MgZnSSe in R3m was studied in HSE06@PBE, where its calculated energy gap equals 2.80 eV.

Within WC, tetragonal TiCoGa₅ in P4/mmm, no. 123 is found to have a calculated energy gap of 0.00 eV.

monoclinic chromium diiodide in P2₁, no. 4 (ε_biax = +3% in the (010) plane) was studied in vdW-DF-C09, where its calculated energy gap equals 0.30 eV.

Within SCAN, orthorhombic PtCdPb in Imma, no. 74 is found to have a calculated energy gap of 0.00 eV.